Calculated properties

thermal ALD of Ru on Ru(10-11) using Ru(dmbd)(CO)3 and HCOOH, doses: 10 Pa for 2 s then 100 Pa for 10 s, with 5 s purges, dmbd: 2,3-dimethylbutadiene | a mean-field microkinetic model on optB88-vdW//rev-vdW-DF2 (worse than guessing on published processes) (remark: this model missed its lab check; the precursor already loosens a ligand as it lands; the model has no sink for the precursor's carbon, so any that stays limits growth; no growth of Ru, with solid C favoured; that may be false, as this functional puts deposition too far uphill) | net Ru growth per cycle (100 °C): 0.00 atoms/nm² | net Ru growth per cycle (200 °C): 0.00 atoms/nm²